- EuGaMg in No. 62: PBE+U net magnetic moment 2.45 μB per atom
- FeNiSn2 in P6/mmm, at 12 GPa: PW91 net magnetic moment 0.41 μB per atom
- MnZn3 in P63/mmc, +1% uniaxial strain along [1-100]: DFT-PBEsol net magnetic moment 0.73 μB per atom
- Cr2CuGaSe6 in No. 146: DFT-PBEsol net magnetic moment 0.44 μB per atom
- Fe2OSe in No. 65, +2% biaxial strain in the (001) plane: DFT-HSE06 net magnetic moment 0.00 μB per atom
- Li5CrFe4O10 in R-3m: DFT-r2SCAN net magnetic moment 0.15 μB per atom
- Gd2O2Se in P-3m1, +0.75% uniaxial strain along [0001]: DFT-PBEsol net magnetic moment 2.80 μB per atom
- cubic chromium nitride: DFT-HSE06 (remark: not the ground state) net magnetic moment 1.48 μB per atom
- Ag3CoNi2 in No. 8, on the lattice of CoNi2Cu3: vdW-DF-C09 net magnetic moment 0.32 μB per atom
- manganese in No. 217: DFT (LDA) net magnetic moment 0.29 μB per atom
- manganese(III) chloride in No. 148: rev-vdW-DF2 net magnetic moment 1.00 μB per atom
- Mo2NbReS8 in No. 156, -3% biaxial strain in the (0001) plane: r²SCAN+rVV10 net magnetic moment 0.04 μB per atom
- W3ReS5Se3 in P3m1: DFT-HSE06 net magnetic moment 0.06 μB per atom
- ordered Hf0.5Ti0.5WO4 in No. 10: DFT-PBEsol net magnetic moment 0.04 μB per atom
- iron phosphorus trisulfide in No. 12, +2.4% biaxial strain in the (001) plane, other dimensions held: DFT-HSE06 (remark: not the ground state) net magnetic moment 0.00 μB per atom
- CsNdO2 in I41/amd: DFT-r2SCAN net magnetic moment 0.75 μB per atom
- FePdCo2 in I4/mmm, -1.2% biaxial strain in the (001) plane: WC net magnetic moment 1.62 μB per atom
- F2Ni2O in No. 137: DFT-r2SCAN net magnetic moment 0.00 μB per atom
- CoFeMn2 in No. 47: DFT-r2SCAN net magnetic moment 1.71 μB per atom
- C2CoN2S2, atomically thin sheet, +6% uniaxial strain in its plane, at right angles to a shortest lattice vector: DFT-r2SCAN net magnetic moment 0.43 μB per atom
- La4Al3FeO12 in Im-3m, +2.4% biaxial strain in the (001) plane, other dimensions held: DFT-r2SCAN net magnetic moment 0.25 μB per atom
- CoF6K2Mn in No. 123, +2.4% uniaxial strain along [100], other dimensions held: DFT (LDA) (remark: not the ground state) net magnetic moment 0.77 μB per atom
- γ-nickel, -0.8% uniaxial strain along [001]: DFT-PBE net magnetic moment 0.64 μB per atom [observed: unstrained Ni (fcc, Fm-3m): saturation moment per atom 0.61 μB (0 K)]
- Cu3LaMg2Ni6 in No. 194: DFT-PBE net magnetic moment 0.00 μB per atom